{"formula": "single Zr atom on freestanding monolayer 1H-MoS2 with one Mo and its six coordinating S atoms removed", "xc": "r2SCAN+rVV10", "remark": "this method missed its lab check; the empty opening is metastable", "Eb at the lowest-energy site, relative to the free atom (positive = bound) [eV]": 8.61, "formation energy at the most stable site, referenced to bulk Zr [eV]": -2.65, "energy of the lowest-energy site referenced to the adatom on the pristine sheet [eV]": -5.65}
{"formula": "one Pt atom on free-standing pristine monolayer 1H-NbS2", "xc": "r2SCAN+rVV10 on rev-vdW-DF2 geometries", "remark": "this method missed its lab check; noisy, as this method makes the sheet falsely magnetic", "Eb at the lowest-energy site, relative to the free atom (positive = bound) [eV]": 4.08, "saddle-point energy for passing through, measured from the free-atom limit [eV]": -1.56}
{"formula": "one titanium atom on a free-standing graphene sheet with a four-atom vacancy (a carbon atom and its three bonded neighbours removed)", "xc": "HSE06+rVV10 on r2SCAN+rVV10 geometries", "remark": "the same calculation in r2SCAN+rVV10 missed its lab check", "Eb at the lowest-energy site, relative to the free atom (positive = bound) [eV]": 5.27, "energy of the lowest-energy site referenced to the adatom on the pristine sheet [eV]": -3.93}
{"formula": "one Fe atom on an ideal, vacancy-free GaSe ML membrane (freestanding)", "xc": "r2SCAN+rVV10", "remark": "this method missed its lab check", "Eb at the lowest-energy site, relative to the free atom (positive = bound) [eV]": 2.92, "saddle-point energy for passing through, measured from the free-atom limit [eV]": -0.68, "formation energy at the most stable site, referenced to bulk Fe [eV]": 1.96, "ΔETS for passing through the sheet (ref. bulk Fe) [eV]": 4.20}
{"formula": "molybdenum", "sg": "Im-3m, No. 229", "case": "interstitial O paired with Ti substituting for Mo, 108-site supercell, 1.94 Å apart, sharing 2 host neighbours, O beside 3 Mo", "xc": "r2SCAN", "remark": "not checked against measurements", "binding energy (positive for attraction) [eV]": 0.648}
{"formula": "one B atom on free-standing monolayer h-BN with a divacancy", "xc": "RPBE-D3(0) on r2SCAN+rVV10 geometries", "remark": "barely checked against measurements", "Eb (most stable site, vs. free atom, positive when bound) [eV]": 9.50, "energy relative to an adatom on the pristine sheet (at its deepest site) [eV]": -8.93}
{"formula": "copper dialuminide", "sg": "I4/mcm, No. 140", "case": "interstitial N-N pair, θ phase structure, 96-site supercell, 2.69 Å apart, sharing 2 host neighbours, each N beside 4 Al", "xc": "r2SCAN", "remark": "not checked against measurements", "binding energy (positive for attraction) [eV]": -0.285}
{"formula": "single Li adatom on free-standing pristine graphene under 4% biaxial tensile strain", "xc": "rev-vdW-DF2 on r2SCAN+rVV10 geometries", "remark": "the same calculation in r2SCAN+rVV10 missed its lab check", "Eb at the lowest-energy site, relative to the free atom (positive = bound) [eV]": 1.67, "saddle-point energy for passing through, measured from the free-atom limit [eV]": 4.13}
{"formula": "single Ga adatom on a defect-free, free-standing h-BN monolayer", "xc": "RPBE on r2SCAN+rVV10 geometries", "remark": "the same calculation in r2SCAN+rVV10 missed its lab check", "Eb at the lowest-energy site, relative to the free atom (positive = bound) [eV]": -0.07, "saddle-point energy for passing through, measured from the free-atom limit [eV]": 6.85}
{"formula": "one Au atom on free-standing monolayer 1H-WSe2 with two neighbouring empty Se columns", "xc": "rev-vdW-DF2 on r2SCAN+rVV10 geometries", "remark": "the same calculation in r2SCAN+rVV10 missed its lab check", "Eb at the lowest-energy site, relative to the free atom (positive = bound) [eV]": 2.99, "saddle-point energy for passing through, measured from the free-atom limit [eV]": -1.70, "energy of the lowest-energy site referenced to the adatom on the pristine sheet [eV]": -2.13, "transition-state energy for passing through the sheet, relative to an adatom on the pristine sheet [eV]": -0.84}
{"formula": "one Al atom on free-standing graphene with a Stone-Wales defect", "xc": "RPBE on r2SCAN+rVV10 geometries", "remark": "the same calculation in r2SCAN+rVV10 missed its lab check", "Eb at the lowest-energy site, relative to the free atom (positive = bound) [eV]": 1.22, "saddle-point energy for passing through, measured from the free-atom limit [eV]": 3.19, "energy of the lowest-energy site referenced to the adatom on the pristine sheet [eV]": -0.57, "transition-state energy for passing through the sheet, relative to an adatom on the pristine sheet [eV]": 3.84}
{"formula": "single Pt adatom on free-standing pristine graphene under 2% biaxial tensile strain", "xc": "RPBE on r2SCAN+rVV10 geometries", "remark": "the same calculation in r2SCAN+rVV10 missed its lab check", "Eb at the lowest-energy site, relative to the free atom (positive = bound) [eV]": 1.18, "saddle-point energy for passing through, measured from the free-atom limit [eV]": 7.55}
{"formula": "aluminium", "sg": "Fm-3m, No. 225", "case": "F-O complex (off-center substitutional F at the Al site, interstitial O), 108-site supercell, 3.21 Å apart, sharing no host neighbours, F beside 3 Al, O beside 3 Al", "xc": "r2SCAN", "remark": "not checked against measurements; may include binding to the vacancy beside F; the interaction reaches far, so further shells and periodic images may matter", "binding energy (positive for attraction) [eV]": 0.222}
{"formula": "free-standing monolayer 1H-MoS2 with one Nb_Mo substitutional defect and one adsorbed Ti atom", "xc": "HSE06+rVV10 on r2SCAN+rVV10 geometries", "remark": "the same calculation in r2SCAN+rVV10 missed its lab check", "Eb at the lowest-energy site, relative to the free atom (positive = bound) [eV]": 4.08, "saddle-point energy for passing through, measured from the free-atom limit [eV]": -0.89, "energy of the lowest-energy site referenced to the adatom on the pristine sheet [eV]": -1.86, "transition-state energy for passing through the sheet, relative to an adatom on the pristine sheet [eV]": 1.33}
{"formula": "one Na atom on free-standing graphene with a hexavacancy (one ring removed)", "xc": "HSE06+rVV10 on r2SCAN+rVV10 geometries", "remark": "the same calculation in r2SCAN+rVV10 missed its lab check", "Eb at the lowest-energy site, relative to the free atom (positive = bound) [eV]": 3.13, "energy of the lowest-energy site referenced to the adatom on the pristine sheet [eV]": -2.33}
{"formula": "one Zn atom on free-standing graphene with a six-atom hole (one ring) whose 6 rim atoms each carry one F", "xc": "RPBE on r2SCAN+rVV10 geometries", "remark": "the same calculation in r2SCAN+rVV10 missed its lab check; a lower state that displaces an atom of the sheet isn't counted; a site away from the opening is lower", "Eb at the lowest-energy site, relative to the free atom (positive = bound) [eV]": -0.04, "energy of the lowest-energy site referenced to the adatom on the pristine sheet [eV]": -0.05}